Compound	Space group	Theory	Remark	Formation energy [eV per atom]	expt.
LaPdCuZn	R3m	r2SCAN meta-GGA	-	-0.51	-
YAl	Cmcm	AM05	doubtful: it includes the strain energy of another functional's geometry	-0.40	-
Sr2In2Se5	Ima2	PET-OMAD-S (machine-learned potential)	-	-1.14	-
Ba2SrCaS4	P2/m	SCAN+rVV10	-	-2.46	-
VNi2Ge	I4/mmm	OFR2	doubtful: it includes the strain energy of another functional's geometry	-0.22	-
Pb3ZnSTe3	R3m	r2SCAN meta-GGA	-	-0.38	-
C3H9ClSi	P21/m	r²SCAN+rVV10+SOC	-	-0.38	-
C20H13Br2P	P-1	DFT-LDA	doubtful: it includes the strain energy of another functional's geometry	0.01	-
Ba2Au2Te2Se	C2/m	PET-OMat-S (machine-learned potential)	-	-1.07	-
IrPtNi3Al5	P4mm	DFT-LDA	doubtful: it includes the strain energy of another functional's geometry	-0.78	-
famatinite-type In3GaAs4	-	AM05	doubtful: it includes the strain energy of another functional's geometry	-0.25	-
InB2Al2P5	C2221	r2SCAN meta-GGA	-	-0.26	-
Co2Si (dicobalt silicide)	P63/mmc	PET-OMat-S (machine-learned potential)	-	-0.37	Co2Si (Pnma): formation enthalpy -27.6 kcal/mol (298 K, listed as formation energy)
Ag5FCl4	I4/mmm	optB86b-vdW	doubtful: it includes the strain energy of another functional's geometry	-0.59	-
NaBa2O6Cl	Fm-3m	MACE-MPA-0 (machine-learned potential)	-	-1.16	-
HfRhPdZn	I-4m2	OFR2	-	-0.76	-